compound; system; theory; remark; result
dissociation of adsorbed Nb(CH3)2 into Nb(CH2)(CH3)* and H* on Si-terminated NbSi2(10-12); -; rev-vdW-DF2; -; "C-H bond length in the transition state (breaking bond) 1.63 Å; imaginary frequency of the transition state (magnitude, rigid slab) 1051 cm^-1; q_ads(TS), net Bader charge -0.99 e; zero-point energy contribution to the forward activation barrier -0.16 eV"
F-doped amorphous In-Ga-O (one F_O, In:Ga = 2:1); at an O site originally bonded to Ga at 1.83 Å, In at 2.03 Å, In at 2.11 Å; HSE06 (relaxed in HSE06); "a learned potential made the glass; not checked against measurements; one site in one model"; "energy change on filling the oxygen vacancy from ½F2 (charge 0 before and +1 after, Fermi level at the conduction band edge, negative if favourable) -4.39 eV; energy change on filling the oxygen vacancy from ½F2 (charge +2 before and +1 after, Fermi level at the conduction band edge, negative if favourable) -4.09 eV"